Computed values

Q: What does r2SCAN give for WC-type molybdenum monocarbide?
A: The density of states within about 0.2 eV of the Fermi level is 0.196 states/eV per atom and the mean Fermi velocity is 5.791 10⁵ m/s.